| Crystal | Method | Remark | Migration energy of the Zn–vacancy pair on Mo sites [eV] |
|---|---|---|---|
| Zn diffusing through the bulk of bcc Mo | RPBE | the same calculation in r2SCAN missed its lab check | 1.33 |